{"compound": "Rh2La2Li", "space_group": "P4/mbm", "method": "r²SCAN+rVV10", "remark": "the magnetic order is undecided", "maximum on-site magnetic moment [Bohr magnetons]": 0.05, "saturation magnetization [T]": 0.04, "absolute value of the spin polarization at EF [%]": 6, "FM stabilisation energy against the most favourable competing order [meV per magnetic atom]": 3}
{"compound": "Cu3ScSe3", "space_group": "R-3", "method": "a learned potential, harmonic, on a structure that the potential relaxed and DFT didn't", "frequency of the softest zone-centre optic mode with a machine-learning interatomic potential (negative when imaginary) [1/cm]": 63, "ML-potential frequency of the top Gamma-point phonon excluding the LO shift [1/cm]": 235, "minimum phonon frequency over cell-doubling q-points with a machine-learned interatomic potential (negative values denote imaginary frequencies) [1/cm]": 47, "largest imaginary phonon frequency from a machine-learning potential (given as negative, 0 if none) [1/cm]": 0, "MLIP maximum phonon frequency [1/cm]": 297, "MLIP-predicted mean phonon wavenumber [1/cm]": 141}